Calculated properties

compound & symmetry & system & observed & theory & remark & result \\
\hline
LaPt$_2$B$_2$C & I4/mmm & - & band gap = 0 eV (LuNi2B2C type, a metal, no gap) & PBE & - & computed band gap 0.00 eV \\
In2PSb & P3m1 & -2.4% biaxial strain in the (10-10) plane & - & SevenNet-0 (machine-learned potential) & - & energy relative to the unstrained cell 6.141 meV/atom; mean in-plane stress, positive in tension -1.311 GPa \\
BaGeF$_6$ & R$\bar{3}$m & - & - & MACE-MPA-0 (machine-learned potential) & - & lowest optical phonon at the zone centre (negative if imaginary) 27.40 cm⁻¹ \\
HfZrS2Se2 & P1 & P1 order with 67% unlike pairs & - & r2SCAN & - & volume 32.2 Å³/atom \\
MgGeP$_2$ & Pna2$_1$ & - & - & PET-OMat-S+D3(BJ) (machine-learned potential) & - & formation energy -0.30 eV/atom \\
Pt$_3$Cd$_3$Sn$_2$ & Pmm2 & - & - & PBE & - & volume 21.4 Å³/atom \\
wurtzite CdSe & P63mc & -2.4% biaxial strain in the (0001) plane & unstrained CdSe (hexagonal, P63mc): band gap = 1.75 eV & HSE06 & - & computed band gap 1.13 eV \\
Mn$_2$AlB$_2$ MAB phase & - & - & - & PBEsol & - & net magnetic moment 0.13 μB/atom \\
FePd2Pt & Pmmm & - & - & PET-OMat-S (machine-learned potential) & - & lowest optical phonon at the zone centre (negative if imaginary) 102.4 cm⁻¹ \\
BN & P$\bar{6}$m2 & +1.5% equibiaxial strain in (0001) & - & rev-vdW-DF2 & doubtful & mean electron effective mass 0.82 m_e \\
EuGd2F8 & C2/m & - & - & PBE+U & - & volume 14.3 Å³/atom \\
MnGaAlS$_4$ & - & two-dimensional crystal, +3% in-plane uniaxial strain perpendicular to the shortest lattice vector & - & PBE & - & density of states within about 0.2 eV of the Fermi level 0.242 states/eV per atom; spin polarisation near the Fermi level 21.64 %; largest spin moment on one atom 3.901 μB; energy relative to the unstrained cell 3.291 meV/atom; uniaxial stress, positive in tension 2.300 N/m \\